Calculated properties

| Compound | Symmetry | Case | expt. | Theory | Remark | E_surf [J/m^2] |
|---|---|---|---|---|---|---|
| rock-salt CaO | Fm-3m | (001) surface, 9.6 Å film | CaO (Fm-3m): mean surface energy = 1.31 J/m² (296 K, total surface energy, heat of solution) | SevenNet-0 (machine-learned potential) | - | 0.60 |
| HfZrO4 | P21/c | (001) surface, 10.7 Å film | - | CHGNet 0.3.0 (machine-learned potential) | - | 1.00 |
| monoclinic NbTe2 | C2/m | (010) surface, 3.6 Å film | - | DFT (PBEsol) | - | 0.66 |
| antifluorite K₂PtBr₆ | - | (1 1 1) surface, 5.8 Å slab | - | PW91 | doubtful: it includes the strain energy of another functional's geometry | 0.04 |
| orthorhombic MoMn | Cmmm | (0 1 0) surface, 16.9 Å slab | - | WC | doubtful: it includes the strain energy of another functional's geometry | 3.02 |
| rock-salt LaS | Fm-3m | (0 0 1) surface, 8.7 Å slab | - | PET-OMat-S (machine-learned potential) | - | 0.49 |
| MgNi2AgGe2 | Pmn21 | (100) surface, 6.1 Å film | - | DFT (PBE) | - | 1.06 |
| zinc-blende GaP | F-43m | (110) surface, 7.7 Å film | surface energy = 1.5 J/m² (single crystal, (110) face, indentation bend fracture) | PET-MAD-S 1.6+D3(BJ) (machine-learned potential) | - | 1.04 |
| TiNbGeSi3 | C2 | (100) surface, 6.3 Å film | - | DFT (r2SCAN) | - | 1.94 |
| hexagonal MoRu | P-6m2 | (11-20) surface, 8.2 Å slab | - | DFT (PBEsol) | - | 2.97 |
| 9R-ZnS | R3m | (11-20) surface, 5.8 Å slab | - | DFT-LDA | - | 0.67 |
| orthorhombic FeCoB | Ima2 | (0 1 0) surface, 10.0 Å slab | - | PET-OMat-S (machine-learned potential) | - | 3.22 |